Computed values

| crystal | method | remark | result |
|---|---|---|---|
| monoclinic ZrS3(001) on top of rhombohedral Bi2Se3(0001) | r2SCAN+rVV10 | - | work per unit area to separate the interface into two free surfaces 0.29 J/m^2; smallest cross-interface atomic separation 3.59 Å; dipole-induced potential shift at the interface -0.08 eV |
| Pb(001) on top of Ti5Si3(10−10) | r2SCAN+rVV10 | - | reversible work per unit area to separate the interface into two free surfaces 1.53 J/m^2; effective work of adhesion min(W_sep, 2γ_metal) 0.93 J/m^2; Young contact angle θY 0 degrees; film–substrate separation 2.14 Å |
| Cu(111) on HfO2(210) (polar orthorhombic hafnia structure) | r2SCAN+rVV10 | this method failed a lab check: a work of adhesion's change between two substrates | reversible work per unit area to separate the interface into two free surfaces 1.12 J/m^2; effective work of adhesion min(W_sep, 2γ_metal) 1.12 J/m^2; Young contact angle θY 113 degrees |
| Pt(111) on top of bixbyite-structured In2O3(110) | r2SCAN+rVV10 | this method failed a lab check: a work of adhesion's change between two substrates | reversible work per unit area to separate the interface into two free surfaces 1.75 J/m^2; effective work of adhesion min(W_sep, 2γ_metal) 1.75 J/m^2; Young contact angle θY 100 degrees |
| HfO2(010) (Pbca) on top of perovskite YScO3(110) | r2SCAN+rVV10 | - | work per unit area to separate the interface into two free surfaces 2.86 J/m^2; smallest cross-interface atomic separation 1.97 Å; dipole-induced potential shift at the interface 0.89 eV |
| CuAu(101) on top of HfSiO4(100) | r2SCAN+rVV10 | this method failed a lab check: a work of adhesion's change between two substrates | reversible work per unit area to separate the interface into two free surfaces 0.71 J/m^2; effective work of adhesion min(W_sep, 2γ_metal) 0.71 J/m^2; Young contact angle θY 120 degrees |
| Fm-3m VH2(111) on Pnma TiSi(110) | r2SCAN+rVV10 | - | work per unit area to separate the interface into two free surfaces 2.21 J/m^2; smallest cross-interface atomic separation 1.80 Å; contact potential difference V_CPD 0.43 eV |
| enargite-type Cu3PSe4(110) on top of cubic InSb(100) | r2SCAN+rVV10 | - | work per unit area to separate the interface into two free surfaces 0.35 J/m^2; smallest cross-interface atomic separation 2.56 Å; dipole-induced potential shift at the interface 0.12 eV |